Calculated properties

At the DD-RSH-CAM level, Bi substituting for Zr in orthorhombic perovskite lead zirconate (Pbam, no. 55) (remark: this charge state isn't settled) shows a d$_{NN}$(Bi–O) at q = +1 of 2.03 Å, an off-centre displacement of the Bi atom at charge +1 of 0.08 Å, a d$_{NN}$(Bi–O) at q = -1 of 2.22 Å, an off-centre displacement of the Bi atom at charge -1 of 0.09 Å, a d$_{NN}$(Bi–O) at q = -3 of 2.20 Å and an off-centre displacement of the Bi atom at charge -3 of 0.60 Å.